Simulation summary

Calculations on the gas-phase dissociative ionization e⁻ + TeMeCl → TeCl + CH3⁺ + 2 e⁻ with PBE0-D3(BJ)//ωB97X-D3(BJ) (remark: not checked against measurements) yield a thermochemical threshold Eth(0 K) of 12.21 eV. With CCSD(T)//ωB97X-D3(BJ), we obtain for the gas-phase electron-impact dissociative ionization e + MoO2(OH) → MoO(OH)⁺ + O + 2e (remark: not checked against measurements; some of this molecule's thresholds have a large triples correction) a thermochemical threshold Eth(0 K) of 14.38 eV. Calculations on the CO⁺ + Pt(CO)2 + 2e⁻ fragmentation channel of gas-phase Pt(CO)3 under electron impact with ωB97M-V//ωB97X-D3(BJ) (remark: not checked against measurements) yield a thermochemical threshold Eth(0 K) of 15.13 eV. With B2GP-PLYP-D3(BJ)//ωB97X-D3(BJ), we obtain for the gas-phase dissociative ionization e⁻ + Co(allyl)(CO)2 → Co(allyl)(CO)⁺ + CO + 2 e⁻ (remark: not checked against measurements; the double hybrid and the other functionals disagree) a thermochemical threshold Eth(0 K) of 9.90 eV. With B2GP-PLYP-D3(BJ)//ωB97X-D3(BJ), we obtain for the gas-phase dissociative electron attachment e⁻ + YMe2(OH) → YMe(OH) + CH3⁻ (remark: not checked against measurements) a thermochemical threshold Eth(0 K) of 2.72 eV. With ωB97M-V//ωB97X-D3(BJ), we obtain for the gas-phase ion-pair formation e⁻ + GaMe2(NCO) → GaMe(NCO)⁺ + CH3⁻ + e⁻ (remark: not checked against measurements) a thermochemical threshold Eth(0 K) of 10.06 eV. With PBE0-D3(BJ)//ωB97X-D3(BJ), we obtain for gas-phase TiCl3⁺ production via e⁻ + TiCl3(OSiH3) → TiCl3⁺ + SiH3O + 2e⁻ (remark: not checked against measurements) a thermochemical threshold Eth(0 K) of 13.54 eV. With PBE0-D3(BJ)//ωB97X-D3(BJ), we obtain for the fragmentation of gaseous MoCl4(NH2) into MoCl4 and NH2⁻ upon electron capture (remark: not checked against measurements) a thermochemical threshold Eth(0 K) of 1.57 eV. Calculations on the gas-phase dissociative ionization e⁻ + MoO2Cl2(SMe2) → MoOCl2(SMe2) + O⁺ + 2 e⁻ with ωB97M-V//ωB97X-D3(BJ) (remark: not checked against measurements; a ground state's spin is unsure) yield a thermochemical threshold Eth(0 K) of 18.96 eV. With ωB97M-V//ωB97X-D3(BJ), we obtain for the gas-phase dissociative ionization e⁻ + InMe(NMe2) → InMe + NMe2⁺ + 2 e⁻ (remark: not checked against measurements; a ground state's spin is unsure; the ion is taken intact, though it has a lower isomer) a thermochemical threshold Eth(0 K) of 9.84 eV. With B2GP-PLYP-D3(BJ)//ωB97X-D3(BJ), we obtain for the NCO⁺ + SiF3 + 2e⁻ fragmentation channel of gas-phase SiF3(NCO) under electron impact (remark: not checked against measurements) a thermochemical threshold Eth(0 K) of 17.26 eV. Calculations on the NH2⁺ + BF + 2e⁻ fragmentation channel of gas-phase BF(NH2) under electron impact with ωB97M-V//ωB97X-D3(BJ) (remark: not checked against measurements) yield a thermochemical threshold Eth(0 K) of 14.37 eV. Calculations on the gas-phase dissociative ionization e⁻ + nBu → nPr⁺ (rearranged) + CH2 + 2 e⁻ (parent molecule: butyl radical) with PBE0-D3(BJ)//ωB97X-D3(BJ) (remark: not checked against measurements) yield a thermochemical threshold Eth(0 K) of 11.36 eV. Calculations on the gas-phase dissociative electron attachment e⁻ + SiH(OMe) → SiH + OCH3⁻ with B2GP-PLYP-D3(BJ)//ωB97X-D3(BJ) (remark: not checked against measurements) yield a thermochemical threshold Eth(0 K) of 3.13 eV. Calculations on the gas-phase ion-pair formation e⁻ + ReO3Me → ReO2Me⁺ + O⁻ + e⁻ with ωB97M-V//ωB97X-D3(BJ) (remark: not checked against measurements) yield a thermochemical threshold Eth(0 K) of 13.95 eV. Calculations on the gas-phase ion-pair formation e⁻ + WO2I → WOI⁺ + O⁻ + e⁻ with ωB97M-V//ωB97X-D3(BJ) (remark: not checked against measurements) yield a thermochemical threshold Eth(0 K) of 13.74 eV. With PBE0-D3(BJ)//ωB97X-D3(BJ), we obtain for the gas-phase dissociative ionization e⁻ + Ru(allyl)Br(CO)2 → Ru(allyl)(CO)2⁺ + Br + 2 e⁻ (remark: not checked against measurements) a thermochemical threshold Eth(0 K) of 9.91 eV. Calculations on the gas-phase ion-pair formation e⁻ + HNsBu2 → NsBu2⁺ (rearranged) + H⁻ + e⁻ (parent molecule: di-sec-butylamine) with ωB97M-V//ωB97X-D3(BJ) (remark: not checked against measurements) yield a thermochemical threshold Eth(0 K) of 7.65 eV. Calculations on the InCl2⁺ + NH2⁻ channel in the electron-impact ion-pair dissociation of gas-phase InCl2(NH2) with CCSD(T)//ωB97X-D3(BJ) (remark: not checked against measurements) yield a thermochemical threshold Eth(0 K) of 10.38 eV. With ωB97M-V//ωB97X-D3(BJ), we obtain for the gas-phase electron-impact dissociative ionization e + CClI3 → CClI2⁺ + I + 2e a thermochemical threshold Eth(0 K) of 9.19 eV. With CCSD(T)//ωB97X-D3(BJ), we obtain for the gas-phase electron-impact dissociative ionization e + WF2Cl2 → WFCl2⁺ + F + 2e (remark: not checked against measurements; a ground state's spin is unsure) a thermochemical threshold Eth(0 K) of 13.26 eV. Calculations on the gas-phase dissociative electron attachment e⁻ + InMe2(iPr) → InMe(iPr)⁻ + CH3 with B2GP-PLYP-D3(BJ)//ωB97X-D3(BJ) (remark: not checked against measurements) yield a thermochemical threshold Eth(0 K) of 1.32 eV. Calculations on the gas-phase dissociative ionization e⁻ + C2H3Cl → CH2CCl⁺ + H + 2 e⁻ (parent molecule: chloroethylene) with B2GP-PLYP-D3(BJ)//ωB97X-D3(BJ) (remark: this method's mean absolute error is over its lab check's limit) yield a thermochemical threshold Eth(0 K) of 12.66 eV. Calculations on the gas-phase dissociative electron attachment e⁻ + Hf(tBu)(OMe)3 → Hf(OMe)3⁻ + tBu with r2SCAN-D4//ωB97X-D3(BJ) (remark: not checked against measurements) yield a thermochemical threshold Eth(0 K) of 2.39 eV.